Simulation summary

CoSi2 [Fm-3m], Hf_{i} center; DFT (r2SCAN) (remark: not checked against measurements); ΔEf relative to the most stable Hf site (Co-rich limit set by E_f = 0 for a native defect) 0.00 eV; ΔEf relative to the most stable Hf site (Si-rich limit set by E_f = 0 for a native defect) 0.00 eV; ΔEf relative to the most stable Hf site (midpoint chemical potentials) 0.00 eV
c-Si, Ge_{i} center, charge +1, spin 1/2, about C3v symmetry, nucleus: Si with 4 Si at 2.35 to 2.38 Å, 5.09 Å from the atom with the most spin; PBEsol on HSE06 geometries (remark: this charge is never the stable one; probably depends on the cell's size; rough, as it's sensitive to the k-mesh; the isotropic part lacks core polarization); isotropic HFCC of ²⁹Si -10.9 MHz; axial component b of the ²⁹Si hyperfine tensor (A∥ = a + 2b) -2.33 MHz
theta-Al2O3, v_{Al}–v_{O} center, ground-state structure at each charge state q; hybrid DFT (HSE06) (remark: the supercell may bias an open shell's anisotropy; not checked against measurements); minimum principal component of the elastic dipole tensor for q = 0 (positive = expansive) -9.4 eV; middle principal value of the elastic dipole tensor Pij at q = 0 (positive = expands the crystal) -6.1 eV; P1 in the 0 charge state (elastic dipole principal values ordered P1 ≥ P2 ≥ P3, positive for dilatation of the crystal) 4.3 eV
free pair of neutral fluorine and aluminum atoms, lowest electronic state found, head-on collision, vs. center-of-mass energy; scalar-relativistic r2SCAN (remark: not checked against measurements); distance of closest approach r0 at E = 1 eV 1.195 Å; distance of closest approach r0 at E = 3 eV 1.162 Å; distance of closest approach r0 at E = 10 eV 1.079 Å; distance of closest approach r0 at E = 30 eV 0.948 Å; distance of closest approach r0 at E = 100 eV 0.745 Å; distance of closest approach r0 at E = 300 eV 0.505 Å
+2 charged peroxide defect (self-trapped holes) in amorphous indium gallium zinc oxide (In:Ga:Zn = 1:3:6), averaged over VBM sites; HSE06 (relaxed in HSE06) (remark: a learned potential made the glass; not checked against measurements, and a related check on crystals missed); effective correlation energy U -0.49 eV
[In(S2O3)(H2O)5]⁺ in aqueous solution, octahedral, singlet, ligand bound by 1 S; ligand, in any protonation state: thiosulfate; ωB97M-V/SMD//B3LYP-D4 with no outer waters; ligand S–In Wiberg bond order 0.77; WBI_min(In–OH2) 0.29; maximum indium–water bond order (Wiberg) 0.30
silicon dangling bond with two Si neighbors and one O neighbor, near the interface of a HfO2/SiO2 bilayer on Si(001), 0.6 Å into the Si from interface 1, the upper (001) face of Si against SiO2, total charge 0, reaction: Si• + HCl → Si-Cl + H; DFT (r2SCAN) (remark: one path at one site in one model; the released atom ends up bonded, not free; not checked against measurements); forward reaction barrier 0.46 eV
amorphous In-Zn oxide (In:Zn = 1:1), O atom (neighbours Zn at 1.96 Å (which has 4 O), In at 2.03 Å (5 O), In at 2.13 Å (5 O); 2.53 Å from the defect) at an O vacancy (charge +2; the missing O was bonded to 4 In; nearest metals In at 2.1 Å, In at 2.3 Å, In at 2.6 Å, In at 2.7 Å and Zn at 3.0 Å), 1 eV broadening, energy scale calibrated to ZnO's measured peak; r2SCAN with half a core hole (remark: not checked against measurements; a learned potential made the glass; includes a lasting rearrangement of the glass); maximum cross-section σ_max of the 1st of 5 O K-edge absorption peaks 0.71 Mb; X-ray absorption cross-section σ at the 2nd of 5 O K-edge peaks 0.97 Mb; absolute height of the 3rd of 5 oxygen K-edge absorption peaks 0.67 Mb; peak absorption cross section σ_peak at the oxygen K edge (4th peak out of 5) 0.59 Mb; peak absorption cross section σ_peak at the oxygen K edge (5th peak out of 5) 0.40 Mb
amorphous gallium zinc oxide with an atomic Ga:Zn ratio of 1:2, Zn atom (bonded to 4 O; 2.49 Å from the defect) at interstitial H (charge +1; as a hydroxyl; nearest metals Zn at 2.5 Å, Zn at 2.5 Å, Zn at 2.7 Å, Zn at 2.9 Å and Zn at 3.2 Å); DFT (r2SCAN) (remark: not checked against measurements; a learned potential made the glass; includes a lasting rearrangement of the glass; without the cell's charged background, about 0.2 eV higher per unit of positive charge; with the core hole its sign may differ); Zn 1s XPS binding energy shift (initial-state approximation) referenced to the mean of all Zn sites in the defect-free film 0.13 eV; defect-induced initial-state shift in the Zn 1s binding energy of the same atom -0.14 eV
3C-SiC [F-43m], Zn on Si's site; hybrid DFT (HSE06) (remark: a charge may not be stable); ZPL for capture of a valence-band hole (initial charge state -2) 1.34 eV; lattice reorganization energy λ (h⁺ capture, initial q = -2) 0.31 eV; mean phonon energy ħω for hole capture at q = -2 66 meV; Huang–Rhys factor S (lower bound, hole capture, q = -2) 4.7; classical barrier height Eb for nonradiative h⁺ capture at q = -2 0.87 eV; PL peak position for radiative hole capture by the -2 charge state 1.03 eV
2H-MoTe2 [P63/mmc], Si on Mo's site; r2SCAN+rVV10 with HSE06 band edges; ZPL for capture of a valence-band hole (initial charge state -1) 0.67 eV; lattice reorganization energy λ (h⁺ capture, initial q = -1) 0.08 eV; emission FWHM at 300 K for hole capture in charge state -1 0.15 eV
F_Si defect 2.8 Å beneath the Si/Ti-terminated (131) surface of C54 TiSi2, cell edges a₀ < b₀ < c₀; rev-vdW-DF2; F z-coordinate relative to the top atoms of the clean slab (positive towards vacuum) -2.94 Å; displacement Δr of F from its nominal lattice site 0.46 Å; nearest-neighbor F–Ti distance 2.16 Å; nearest-neighbor F–Si distance 2.61 Å; F Bader charge -0.81 e; maximum host-atom displacement 0.37 Å